DFT results

Calculations on Ba₂MgPd₃As₄ in P-4m2 with r2SCAN meta-GGA yield a heat of formation of -0.90 eV atom⁻¹.

Calculations on Hf4RuCu in P4/mmm with r2SCAN meta-GGA yield a heat of formation of -0.32 eV atom⁻¹.

Calculations on NaPb₂CeS₄ in P2/m with r²SCAN+rVV10 yield a heat of formation of -1.34 eV atom⁻¹.

With r2SCAN meta-GGA, we obtain for YTiPd₆ in P4/mmm a heat of formation of -0.77 eV atom⁻¹.

With r2SCAN meta-GGA, we obtain for Rh₃PtBi₄ in P2/m a heat of formation of -0.21 eV atom⁻¹.

With r²SCAN+rVV10, we obtain for Ag₃TaF₈ in C222 a heat of formation of -2.24 eV atom⁻¹.

With r2SCAN meta-GGA, we obtain for CoSn₄ in P4/mmm a heat of formation of 0.09 eV atom⁻¹.

With r²SCAN+rVV10, we obtain for Cs3KCu2As2 in Pm a heat of formation of -0.43 eV atom⁻¹.

With r2SCAN meta-GGA, we obtain for Pd₁₄PtCu in Amm2 a heat of formation of -0.01 eV atom⁻¹.

With r²SCAN+U, we obtain for Ba₃FeO₅ in Fmmm a heat of formation of -2.50 eV atom⁻¹.

Calculations on CoNi in Pmmn with r2SCAN meta-GGA yield a heat of formation of -0.01 eV atom⁻¹.

With r2SCAN meta-GGA, we obtain for YbPdZn in Pnma a heat of formation of -0.73 eV atom⁻¹.

Calculations on MnCo₅Ga₂ in I4/mmm with r2SCAN meta-GGA yield a heat of formation of -0.14 eV atom⁻¹.

Calculations on C₂₆H₂₂CuN₈O₁₂ in P-1 with r²SCAN+rVV10 yield a heat of formation of -0.34 eV atom⁻¹.

Calculations on Ag₂Nb₃TeSe₆ in Amm2 with r2SCAN meta-GGA yield a heat of formation of -0.75 eV atom⁻¹.

With r²SCAN+rVV10, we obtain for AgSnBr₃ in P2₁/m a heat of formation of -0.65 eV atom⁻¹.

With r2SCAN meta-GGA, we obtain for Sr₁₅Pd₅O₂₄ in C2 a heat of formation of -2.31 eV atom⁻¹.

Calculations on BaCu₄S₄ in I4/m with r2SCAN meta-GGA yield a heat of formation of -0.76 eV atom⁻¹.

With r²SCAN+U, we obtain for FeThF₆ in I4/mmm a heat of formation of -3.63 eV atom⁻¹.

With r2SCAN meta-GGA, we obtain for K₃BS₃O₁₂ in Ibca a heat of formation of -1.91 eV atom⁻¹.

With r2SCAN meta-GGA, we obtain for YAcCo₄B₄ in P4/mmm a heat of formation of -0.44 eV atom⁻¹.

Calculations on Ni₂CuSn₄ in R-3m with r2SCAN meta-GGA yield a heat of formation of -0.12 eV atom⁻¹.

Calculations on Pb₂CdOsO₆ in P2₁/c with r2SCAN meta-GGA yield a heat of formation of -1.23 eV atom⁻¹.

With r2SCAN meta-GGA, we obtain for Y₃Ag₂ in P4/mmm a heat of formation of -0.24 eV atom⁻¹.

Calculations on C₂₈H₂₆Mn₂N₄O₁₀ in P-1 with r²SCAN+rVV10 yield a heat of formation of -0.39 eV atom⁻¹.

With r²SCAN+rVV10, we obtain for C8H4KNO2 in P21/c a heat of formation of -0.38 eV atom⁻¹.

Calculations on EuGd(PO₄)₂ in I-4m2 with r2SCAN meta-GGA yield a heat of formation of -3.11 eV atom⁻¹.

With r2SCAN meta-GGA, we obtain for Cr₂SeS₂ in Immm a heat of formation of -0.88 eV atom⁻¹.

Calculations on NiZn₃ in P6₃/mmc with r2SCAN meta-GGA yield a heat of formation of -0.17 eV atom⁻¹.

With r²SCAN+U, we obtain for CrTiO4 in P2/c a heat of formation of -2.62 eV atom⁻¹.

Calculations on CaPd₅Au₆ in Cmmm with r2SCAN meta-GGA yield a heat of formation of -0.28 eV atom⁻¹.

With r²SCAN+U, we obtain for Na₂FeCl₂F₄ in C2/m a heat of formation of -2.20 eV atom⁻¹.